DFT results

compound & space group & functional & result \\
\hline
Ba$_4$Cd$_3$Li$_2$P$_6$ & #63 & r2SCAN+rVV10 & hole effective mass along the a axis 0.28 m_0; effective hole mass parallel to b 0.73 m_0; hole mass parallel to the c-axis 16 m_0 \\
La$_2$MgMnO$_8$Sr$_2$ & #123 & r2SCAN+U & hole eff. mass (ab plane) 1.1 m_0 \\
B$_2$BrLaO$_4$ & #2 & r²SCAN & effective hole mass at 8 degrees from the direction perpendicular to the a–c plane 0.63 m_0; hole band mass in a direction inclined at 2° to [100] 6.3 m_0 \\
BaGa$_2$GeO$_6$ & #15 & r²SCAN & hole band mass in a direction inclined at 2° to [100] 1.8 m_0; effective mass of holes at 2° to the ab-plane normal 7.2 m_0; effective hole mass parallel to b 24 m_0 \\
double perovskite HoNaNiO$_6$W & - & r2SCAN+U & effective mass of holes at 3° to the ab-plane normal 3.0 m_0; effective hole mass parallel to b 8.6 m_0; hole band mass in a direction inclined at 3° to [100] 12 m_0 \\
AsCaISr & #160 & r2SCAN+rVV10 & hole eff. mass (ab plane) 1.8 m_0; hole mass parallel to the c-axis 2.8 m_0 \\
As$_2$BaO$_8$Sn & #147 & r²SCAN & hole eff. mass (ab plane) 2.8 m_0; hole mass parallel to the c-axis 2.1 m_0 \\
C$_{30}$H$_{24}$CoN$_4$O$_{14}$ & #2 & r2SCAN+rVV10 & hole effective mass at 6° from [011] 34 m_0 \\
AuPuO5 & P-1 & r²SCAN & valence-band hole effective mass at an angle of 2° to c 0.84 m_0; hole effective mass m$_h$* at 9° from [010] 1.5 m_0; m$_h$ at 9° to the (100) plane normal 5.7 m_0 \\
CuFrPuTe$_3$ & #63 & r2SCAN+rVV10 & hole mass parallel to the c-axis 0.99 m_0; effective hole mass parallel to b 21 m_0 \\
AgCl$_3$RbTl & #11 & r2SCAN+rVV10 & valence-band hole effective mass at an angle of 5° to c 2.2 m_0; effective hole mass parallel to b 4.6 m_0; m$_h$ at 5° to the (100) plane normal 14 m_0 \\
Cs$_3$O$_8$S$_2$Tl & #164 & r²SCAN & hole eff. mass (ab plane) 4.6 m_0; hole mass parallel to the c-axis 12 m_0 \\